Compound	Symmetry	Method	Volume per atom [Å^3/atom]
Hg2Ba	Imma	DFT (PBEsol)	29.7
CdBaNaSb	P4_2/mmc	r2SCAN meta-GGA	32.6